Calculated properties

- TiO2 (anatase, 8 f.u.) with 1 of the Ti sites occupied by Sr and 1 of the O sites vacant, lowest in energy of the arrangements tried, cell shape and volume relaxed, space group P1: LDA (remark: not checked against measurements; the anatase cell is probably only metastable; the anatase cell is partly reconstructed) calculated band gap E_g 2.55 eV
- uncovered (0001) face of ruthenium, N atom (in C2H6N; bonded to 2 C, and to 2 Ru of the surface) of the adsorbed product of the step SiMe3(NMe2) → SiMe3* + NMe2*, 0.99 nm⁻² coverage: r2SCAN ΔSCF on r2SCAN+rVV10 geometries (remark: not checked against measurements; the product may have lower forms) shift in nitrogen 1s binding energy, after adding the work function of the surface without adsorbate, from that of N bonded to 2 C and one Si in N,N-dimethyltrimethylsilylamine vapour -0.30 eV, N 1s core-level shift in the initial-state approximation, referenced to N bonded to 2 C and Si in gaseous Me3SiNMe2 and vacuum-aligned by adding the adsorbate-free surface's work function 2.98 eV, core-hole screening contribution to the N 1s BE shift with respect to N bonded to 2 C and one Si in the free Me3SiNMe2 molecule, with the pre-adsorption work function added -3.28 eV
- Cl-Si(100)(2×1) with one Si-Cl bond on each dimer atom, one impact of a neutral 15 eV Ar atom, incident along the normal, aimed at a point 0.1 Å from the highest Si atom, on a line that passes 0.75 Å from Cl 1.9 Å above the top and 0.10 Å from Si at the top, slab at 0 K: PBEsol on r2SCAN geometries (remark: not checked against measurements; one trajectory, not a mean) total-energy difference, final state (relaxed slab, departed species at rest) minus initial state (undisturbed slab, free projectile) 3.90 eV
- reaction BC* → B* + C* on Si-terminated PtSi(011) (axes b < a < c): r2SCAN+rVV10//rev-vdW-DF2 (remark: the same calculation in rev-vdW-DF2 missed its lab check; the surface itself rearranges; a much lower path may exist) energy barrier for the surface reaction from the adsorbed initial state 2.48 eV
- aqueous Si–N cleavage of the Si(OH)3-NH2 cluster model of SiN_x with water as the reactant and H3PO4 as the promoter, 3 extra explicit H2O, [etchant] = 1 M, associative pathway: LC-ωPBE-D3(BJ)/SMD//B3LYP-D4 (remark: this method missed its lab check) G_rel of the reactant complex (RC) at 25 °C, with the infinitely separated reactants set to zero -12.0 kJ/mol, Gibbs energy of activation Δ‡G for TS1 measured from the isolated reactants (formation of the Si-O bond, 25 °C) 21.4 kJ/mol, Gibbs free energy of the first intermediate (adduct) relative to the separated reactants at 25 °C -2.4 kJ/mol, Gibbs free energy of the second intermediate (adduct) relative to the separated reactants at 25 °C -7.7 kJ/mol, ΔG(separated reactants → Si-N cleavage TS3) at 25 °C 6.0 kJ/mol, relative free energy of the product complex (PC) at 25 °C, with the sum of the isolated reactants set to zero -65.5 kJ/mol
- amorphous Si3N4 with surface densities of 4.3 NH2 and 4.3 NH per nm², dicarbonyl(methylcyclopentadienyl)(nitrosyl)molybdenum adsorbed on a full inhibitor layer of acetylacetone (enol) (bound by Hacac + NH2* → C5H7O2* + NH3; 3.4 per nm²), in-plane cell area 1.16 nm², pressure of the gas 10 Pa: transition-state theory on rev-vdW-DF2//r2SCAN+rVV10 (remark: not checked against measurements; one patch of a glass that a learned potential made; the slab has a lower form; with estimated vibrations) lg θ_eq for molecular adsorption at 250 °C, with no reactions considered -9.5
- homogeneous gas-phase reaction of the Ti(N(CH3)2)4 precursor with Si2H6 (silylated product Ti(N(CH3)2)3(SiH3), byproduct SiH3N(CH3)2): ωB97X-D3(BJ) ΔS‡ (298 K, 1 bar, singlet path, vs. separated reactants) -229.7 J/(mol K), vibrational zero-point component of Δ‡H on the singlet PES referenced to the separated reactants 19.1 kJ/mol
- isolated system of one neutral calcium atom and one neutral cobalt atom, most stable electronic state found, E = 0 for the dissociated atoms: scalar-relativistic CCSD(T) (remark: not checked against measurements) E_int at R = 1.1 Å 36.43 eV, E_int at R = 1.2 Å 21.82 eV, E_int at R = 1.3 Å 12.80 eV, E_int at R = 1.4 Å 7.537 eV